r2SCAN meta-GGA gives C₂InKO₆ in R3̄ (300 K) a phonon thermal conductivity along the a axis of 3.9 W/(m K), a lattice contribution to the b-axis thermal conductivity of 3.9 W/(m K) and a lattice thermal conductivity along the c axis of 1.4 W/(m K).
r2SCAN meta-GGA gives YTOS in I4/mmm an rms displacement of S along c at 298 K of 0.079 Å and a square root of the mean-square displacement (MSD) of S along an axis normal to c at 298 K of 0.071 Å.